Computed values

We ran DFT-r2SCAN on BiSi₃ [Im3̄m] and found that its volume is 21 Å^3/atom.